| compound | case | theory | remark | result |
|---|---|---|---|---|
| hydroxylated α-Al$_2$O$_3$(0001) with a bridging OH density of 15.3 nm⁻² | band of the Al-O stretch of OH bonded to two Al (one mode per cell) at the reacting site after the step O-H* + SiMe3Cl → O-SiMe3* + HCl, cell covering 1.4 square nanometres | PBEsol | not checked against measurements; the product may have lower forms; less sure, as it couples to atoms that were held | absolute IR intensity A per cell (E-field perpendicular to the surface) 3.1 km/mol |
| short-circuited Rh(111)/Hf$_{0.5}$Zr$_{0.5}$O$_2$(111)/Rh(111) capacitor with the film in the ferroelectric Pca2_1 phase | 6 cation planes thick, ordered alloy, fcc Rh strained to fit the film, abrupt single-domain model, polarization counted from cubic fluorite, with 1/2 O removed and 1/2 F added for each outermost cation at its top interface | LDA on r2SCAN+rVV10 geometries | not checked against measurements; such voltages were far off in lab checks, mostly with the wrong sign | built-in potential difference at zero D field (electron SBH, top minus bottom) -0.20 V |
| P42/nmc tetragonal Hf$_{0.5}$Zr$_{0.5}$O$_2$ containing 12.5% lanthanum and 6.25% tungsten on the metal sites | no applied stress, one SQS realization with cell contents Hf$_{13}$Zr$_{13}$La$_4$W$_2$O$_{64}$ | r2SCAN+rVV10 | the tetragonal cell is distorted, and is tetragonal only on average | mean La charge state from Bader partitioning, positive for electron loss 2.17 e |
| the reaction 2 AlH3(N(CH3)3)(g) + WO2Cl2(g) → W(s) + 2 AlCl(g) + 4/3 N(CH3)3(g) + 2 CO(g) + 6 H2(g) + 1/3 N2(g) | - | ωB97M-V with measured sublimation enthalpies | this method missed its lab check | reaction enthalpy at 298 K 3.83 eV |